Calculated properties

r²SCAN gives YbRu2Si2 (#139) a formation energy from the elements of -0.9 eV/atom. PET-OMAD-S+D3(BJ) (machine-learned potential) predicts that MgIn4As4Se (R3m) has a formation energy from the elements of -0.3 eV/atom. r²SCAN predicts that AlZrTa (#67) has a formation energy from the elements of 0.0 eV/atom. GGA-PBEsol gives SrGaSn3 (#107) a formation energy from the elements of -0.3 eV/atom. r²SCAN gives RhPt2Mg3 (#123) a formation energy from the elements of -0.8 eV/atom. HSE gives HfTi3Ge2 (#107) a formation energy from the elements of -0.7 eV/atom. TM predicts that Sb3AlPAs3 (R3m) (remark: doubtful: it relaxed to a cell whose proportions differ from the given one's by over 8%) has a formation energy from the elements of 0.1 eV/atom. mBEEF predicts that Rb2SF4Cl2 (#87) has a formation energy from the elements of -1.9 eV/atom. rVV10 predicts that L12 AuAg3 (#221) has a formation energy from the elements of 0.0 eV/atom. PET-OMat-S (machine-learned potential) predicts that BaY (P-6m2) has a formation energy from the elements of 0.3 eV/atom. GGA-PBEsol predicts that Mg4GeSe3S2 (#8) has a formation energy from the elements of -1.1 eV/atom. rVV10 gives Sc6YGaO12 (#148) (remark: doubtful: it includes the strain energy of another functional's geometry) a formation energy from the elements of -3.5 eV/atom. r²SCAN gives WMoPt2 (P4/mmm) a formation energy from the elements of -0.2 eV/atom. DFT-LDA gives CsScTe2 (R-3m) a formation energy from the elements of -1.3 eV/atom. As measured, Ta2H (phase not stated) has a formation enthalpy of -32.6 kJ/mol (single crystal, 298 K). SCAN gives beta-ditantalum hydride (#21) a formation energy from the elements of -0.2 eV/atom. r²SCAN+rVV10 gives Fe2Co2PtNi (P4/mmm) (remark: doubtful: it includes the strain energy of another functional's geometry) a formation energy from the elements of -0.1 eV/atom. GGA-PBEsol predicts that Mg5S4Te (#82) has a formation energy from the elements of -1.3 eV/atom. AM05 predicts that LiYPdSi (#216) has a formation energy from the elements of -0.7 eV/atom. rev-vdW-DF2 predicts that Hg6Se2Te3S (C2) has a formation energy from the elements of -0.1 eV/atom. SevenNet-0 (machine-learned potential) gives Sc6Zn2CO (Fm-3m) a formation energy from the elements of -1.1 eV/atom. HSE predicts that LaZrAs2 (#166) has a formation energy from the elements of -1.5 eV/atom. DFT-LDA predicts that Sn3SeTe2 (#15) (remark: doubtful: it includes the strain energy of another functional's geometry) has a formation energy from the elements of -0.3 eV/atom. PET-OMat-S+D3(BJ) (machine-learned potential) gives Li2BaS2 (#164) a formation energy from the elements of -1.7 eV/atom. vdW-DF3-opt2 predicts that TiWInC (#187) has a formation energy from the elements of -0.4 eV/atom.